First-principles data

Q: What does DFT (PBEsol) give for Cs₂SiAsP [Ima2, orthorhombic]?
A: The E_form is -0.50 eV/atom.

Task: estimate the PET-OMat-S (machine-learned potential) result for CaAgBi [P6̄m2, hexagonal].
Answer: E_form -0.50 eV/atom

Task: estimate the DFT (r2SCAN) result for Ba₂HfBiO₆ [C2/m, monoclinic] (remark: doubtful: it includes the strain energy of another functional's geometry).
Answer: E_form -2.83 eV/atom

Q: What does DFT-LDA give for AuRhGeS4 [Imma] (remark: doubtful: it includes the strain energy of another functional's geometry)?
A: The E_form is -0.57 eV/atom.

Q: What does DFT (r2SCAN) give for TiTaO₄ [P2/c, monoclinic]?
A: The E_form is -3.14 eV/atom.

Q: What does DFT-LDA give for TaMoNiAl [F4̄3m, cubic] (remark: doubtful: it includes the strain energy of another functional's geometry)?
A: The E_form is -0.13 eV/atom.

Task: estimate the optPBE-vdW result for CoAu₄Ni₂Cu [P4mm, tetragonal].
Answer: E_form 0.10 eV/atom

Task: estimate the DFT (r2SCAN) result for ScTi₂MnO₆ [R3, rhombohedral].
Answer: E_form -3.16 eV/atom

Task: estimate the MACE-MPA-0 (machine-learned potential) result for Rb₂CuMnCl₆ [P3̄m1, trigonal].
Answer: E_form -1.43 eV/atom

Task: estimate the SevenNet-0 (machine-learned potential) result for CaCoPd₂Ga₄ [R3̄m, rhombohedral].
Answer: E_form -0.52 eV/atom

Q: What does PET-OMat-S (machine-learned potential) give for MnTe₂ [Pnnm, orthorhombic]?
A: The E_form is -0.25 eV/atom.
As measured, MnTe2 (cubic, Pa-3) has a formation enthalpy of -123.4 kJ/mol (298 K).

Q: What does RPA@r2SCAN give for AlP₅N₅As [P6̄m2, hexagonal]?
A: The E_form is 1.14 eV/atom.

Q: What does r2SCAN-L give for MgNi₂Si₂ [Cmcm, orthorhombic] (remark: doubtful: it includes the strain energy of another functional's geometry)?
A: The E_form is -0.35 eV/atom.

Q: What does HSE06+D3(BJ) give for Sn₃S₂Se₂Te₂ [P3m1, trigonal] (remark: doubtful: it includes the strain energy of another functional's geometry)?
A: The E_form is -0.32 eV/atom.

Task: estimate the PET-MAD-S 1.6 (machine-learned potential) result for Bi₆Se₅ [C2/m, monoclinic].
Answer: E_form -0.17 eV/atom

Task: estimate the hybrid DFT (HSE06) result for Mn₂Te [Cmcm, orthorhombic] (remark: not the ground state; doubtful: it includes the strain energy of another functional's geometry).
Answer: E_form 0.22 eV/atom